Crystal & System & Method & Remark & Attacked-La Bader charge [e] & Bader charge q(O) of the leaving atom [e] & QTAIM charge of the molecule's Br atom [e] & QTAIM charge of the transferred H atom [e] \\
\hline
vitreous LaAlO$_{3}$ & reaction La-O + HBr → La-Br + H-O of one molecule with one La-O bond, at one 2.79 Å bond picked for a low transition state, with the attacked La bonded to 6 O, and the leaving O to 4 La at angles of 87°, 127° and 130° to the bond, in the product & r²SCAN+rVV10 & a learned potential made the glass; other bonds change too; the molecule falls apart with no barrier; the attacked bond doesn't fully break & 2.10 & -1.39 & -0.70 & 0.59 \\